Computed values

compound & case & functional & W···Al separation in the additional bonding contact between the reactants [Å] & W-Al MBO (additional reactant–reactant bond) & H···Al separation in the additional bonding contact between the reactants [Å] & H-Al MBO (additional reactant–reactant bond) & Hirshfeld partial charge summed over the first reactant's atoms [e] & spin density summed over the first reactant's atoms \\
\hline
reactant complex (RC) for the ligand-exchange reaction WH2Cl3 + AlH3 → WH3Cl2 + AlH2Cl in the gas phase & total electron spin 1/2 & ωB97X-D3(BJ) & 2.71 & 0.48 & 1.80 & 0.33 & -0.01 & 0.97 \\